Simulation summary

RhAl (rhodium aluminide) [Pm-3m] (in tension along [110], other stresses relaxed) was studied in r²SCAN (remark: past the first instability in r2SCAN), where its energy relative to the unstrained structure at 25% tensile strain equals 465.2 meV/atom, its energy relative to the unstrained structure at 27.5% tensile strain equals 530.2 meV/atom and its energy relative to the unstrained structure at 30% tensile strain equals 593.7 meV/atom.
Within r²SCAN, BN (boron nitride) [P63mc] (wurtzite structure, in tension along [10-10], other stresses relaxed) is found to have an energy relative to the unstrained structure at 11.2% tensile strain of 169.6 meV/atom, an energy relative to the unstrained structure at 11.9% tensile strain of 184.4 meV/atom and an energy relative to the unstrained structure at 12.5% tensile strain of 198.9 meV/atom.